When VAu3 (space group P63/mmc) is calculated with GGA-PBEsol, the V/N is 16 Å³ per atom.